Q: What does PBE+D3(BJ) give for orthorhombic S (Pbam) (+1% uniaxial strain along [001]) (remark: doubtful)?
A: The energy relative to the unstrained cell is 1.330 meV/atom.

Q: What does PET-OMat-S (machine-learned potential) give for TaN (P63/mmc) (-4.5% biaxial strain in the (0001) plane, other dimensions held)?
A: The energy relative to the unstrained cell is 116.6 meV/atom and the mean in-plane stress, positive in tension is -41.43 GPa.

Task: estimate the PBEsol result for Na2MgSn (P63/mmc) (+3% biaxial strain in the (0001) plane).
Answer: energy relative to the unstrained cell 10.71 meV/atom and mean in-plane stress, positive in tension 2.084 GPa

Task: estimate the SevenNet-0+D3(BJ) (machine-learned potential) result for orthorhombic ordered InP0.5As0.5 (Pmn21) (-0.5% uniaxial strain along [100]).
Answer: energy relative to the unstrained cell 0.135 meV/atom and uniaxial stress, positive in tension -0.317 GPa

Q: What does PBEsol give for rhombohedral ordered Sn0.5Ge0.5 (R3m) (+2% biaxial strain in the (0001) plane) (remark: doubtful)?
A: The energy relative to the unstrained cell is 6.621 meV/atom.

Task: estimate the MACE-MPA-0+D3(BJ) (machine-learned potential) result for cubic Ag2O (+3.6% shear strain between [001] and [110]).
Answer: energy relative to the unstrained cell -0.036 meV/atom and shear stress -0.014 GPa

Q: What does PET-OMat-S (machine-learned potential) give for cubic Sr2TiSnO6 (Fm-3m) (-1.6% uniaxial strain along [110])?
A: The energy relative to the unstrained cell is 2.384 meV/atom and the uniaxial stress, positive in tension is -3.665 GPa.

Q: What does SevenNet-0 (machine-learned potential) give for cubic CaMgFeH6 (F-43m) (+0.75% biaxial strain in the (110) plane)?
A: The energy relative to the unstrained cell is -1.044 meV/atom and the mean in-plane stress, positive in tension is 0.004 GPa.